{"compound": "H_i near the interface between amorphous Al2O3 and β-Ga2O3(-201)", "system": "0.2 Å into the β-Ga2O3 from interface 1, bonded to 1 O at charge +1, bonded to 3 Al at charge -1", "method": "HSE", "remark": "one site in one model; one charge is only metastable; its depth differs with its charge; this method missed its lab check; includes rebonding", "vertical level above valence band of β-Ga2O3 (charge 0 to +1) [eV]": 1.65, "relaxation energy after the vertical transition (charge 0 to +1) [eV]": 4.50, "mass-weighted displacement ΔQ between the charge states (+1/0) [amu^½ Å]": 5.4}